{"formula": "3C-SiC", "sg": "F-43m", "case": "I on C's site, charge +3, no free-carrier scattering, 1e20 defects/cm³", "xc": "HSE06 (partly with r2SCAN force constants) + T-matrix and Boltzmann transport", "remark": "the same calculation in r2SCAN missed its lab check on dopants that give free carriers; from a small supercell, whose images affect the defect strongly", "mean phonon-defect scattering rate τ⁻¹ at 2 THz from the mass perturbation VM alone [ns⁻¹]": 1.5, "mean phonon-defect scattering rate τ⁻¹ at 3 THz from the mass perturbation VM alone [ns⁻¹]": 13, "mean phonon-defect scattering rate τ⁻¹ at 4 THz from the mass perturbation VM alone [ns⁻¹]": 110, "mean phonon-defect scattering rate τ⁻¹ at 6 THz from the mass perturbation VM alone [ns⁻¹]": 270, "mean phonon-defect scattering rate τ⁻¹ at 8 THz from the mass perturbation VM alone [ns⁻¹]": 80, "mean phonon-defect scattering rate τ⁻¹ at 12 THz from the mass perturbation VM alone [ns⁻¹]": 73}